Calculated properties

the reaction cyclo[CH(SiH)CHCHCHCH]* → cyclo[CH(Si)CHCHCHCH]* + H* on Si/Ti-terminated Ti5Si3(0001) / rev-vdW-DF2 (remark: the program warned about an electronic state; the barrier may be too low, as DFT didn't follow the whole path; the barrier may be far too high, as the path may not begin at the reactant's lowest pose) / r(Si···H) of the scissile bond in the transition structure 2.37 Å / ν_imag of the transition state (magnitude, slab frozen) 124 cm^-1 / ZPE difference between transition state and initial state -0.06 eV
elementary step SiH4* → SiH3* + H* on the Cl-precovered (6.3 per nm²) Si-terminated PtSi(011) surface, axes b < a < c, surface cell area 1.58 nm² / rev-vdW-DF2 (remark: the surface itself rearranges) / r(Si···H) of the scissile bond in the transition structure 1.70 Å / ν_imag of the transition state (magnitude, slab frozen) 92 cm^-1 / q_Bader(ads) at the TS 0.24 e / ZPE difference between transition state and initial state 0.01 eV